Calculated properties

Task: estimate the PBE+D3 result for ordered AlP0.2As0.8 [R3m, #160].
Answer: electron effective mass 0.33 electron masses

Task: estimate the PBEsol result for HfTiSr2O6 [I4/m, #87] (remark: doubtful).
Answer: electron effective mass 0.78 electron masses

Q: What does PBE+D3(BJ) give for ordered AlP0.5As0.5 [R3m, #160]?
A: The electron effective mass is 0.32 electron masses.

Q: What does PBE+D3(BJ) give for a 2D form of W4S3O5 [Cm, #8] (1 monolayer)?
A: The electron effective mass is 0.39 electron masses.

Task: estimate the PBEsol result for Al2Ga5InP8 [I-4, #82].
Answer: electron effective mass 0.32 electron masses

Task: estimate the PBEsol result for Si2P2S [Cmc21, #36].
Answer: electron effective mass 0.34 electron masses

Q: What does PBEsol give for Mg2SiGeN4 [Pc, #7]?
A: The electron effective mass is 0.29 electron masses.

Q: What does LDA give for W3MoS8 [Imm2] (remark: doubtful)?
A: The electron effective mass is 0.52 electron masses.

Task: estimate the mBJ result for CdZn3O4 [Pm].
Answer: electron effective mass 0.31 electron masses

Task: estimate the PBE result for GaSc2AlB2N6 [Cm] (remark: doubtful).
Answer: electron effective mass 1.13 electron masses

Task: estimate the LDA result for a 2D form of gamma-indium(II) selenide [R3m, #160] (3L).
Answer: electron effective mass 0.13 electron masses

Task: estimate the r2SCAN+rVV10 result for In6Se5S [Cm, #8].
Answer: electron effective mass 0.12 electron masses

Q: What does PBEsol give for Zn2PBr [P2, #3]?
A: The electron effective mass is 0.43 electron masses.

Q: What does PBE give for Y2Lu2SO5 [C2]?
A: The electron effective mass is 0.40 electron masses.

Task: estimate the PBEsol result for ordered Sc0.5In0.5N [P3m1, #156].
Answer: electron effective mass 0.20 electron masses

Q: What does revPBE give for Zr2PbBaO6 [P4/mmm, #123]?
A: The electron effective mass is 0.73 electron masses.

Q: What does PBEsol give for ZnSiS3 [Cc, #9] (remark: doubtful)?
A: The electron effective mass is 0.49 electron masses.

Q: What does PBEsol give for GaBP2 [P3m1, #156] (remark: doubtful: the gap is so narrow that the bands may be inverted)?
A: The electron effective mass is 0.32 electron masses.

Q: What does r2SCAN give for Al3Ga2InP6 [P31m, #157]?
A: The electron effective mass is 0.32 electron masses.

Q: What does revPBE+D3(BJ) give for a 2D form of SnGeS2Se2 [Cm, #8] (2L)?
A: The electron effective mass is 0.34 electron masses.

Q: What does PBEsol give for SnGeSi4 [Imm2] (remark: doubtful: the gap is so narrow that the bands may be inverted)?
A: The electron effective mass is 0.28 electron masses.

Task: estimate the r2SCAN+rVV10 result for HfGe5N4O6 [Cm].
Answer: electron effective mass 0.29 electron masses

Task: estimate the r2SCAN result for MgZnCl4 [Pc].
Answer: electron effective mass 0.47 electron masses

Task: estimate the PBE result for HfSSe [Cm] (remark: doubtful).
Answer: electron effective mass 0.53 electron masses

Q: What does RPBE give for ordered Sc0.8Al0.2N [Immm, #71] (remark: doubtful: the gap is so narrow that the bands may be inverted)?
A: The electron effective mass is 0.27 electron masses.

Task: estimate the LDA result for ordered InSe0.5S0.5 [P-3m1, #164].
Answer: electron effective mass 0.07 electron masses

Task: estimate the PBEsol+D3 result for SnZnNa2O4 [C2/m, #12].
Answer: electron effective mass 0.30 electron masses

Q: What does PW91 give for TaScSrBaO6 [F-43m, #216]?
A: The electron effective mass is 0.57 electron masses.

Q: What does WC give for LuGe2NbO8 [I-4m2, #119]?
A: The electron effective mass is 1.86 electron masses.

Q: What does PBE+D3 give for SnRb2Br3Cl3 [Fmm2, #42]?
A: The electron effective mass is 0.50 electron masses.

Q: What does optB88-vdW give for a sheet of HfZrO4?
A: The electron effective mass is 1.40 electron masses.

Q: What does PBEsol give for HgMnRbCsF6 [F-43m, #216] (remark: doubtful)?
A: The electron effective mass is 1.31 electron masses.